Computed values

Compound; System; Functional; Remark; Number of electrons donated to the metal gate by the defect, Bader partitioning; Shortest Hf–Hf interatomic distance across the vacancy [angstrom]
O vacancy in a TiN(001)/amorphous HfO₂/TiN(001) stack; interface #2, 4.3 Å from the electrode's outermost atomic layer, in amorphous HfO₂, CN = 3 (Hf), 8.6×10¹³/cm²; r2SCAN; one site in one model; 0.00; 3.13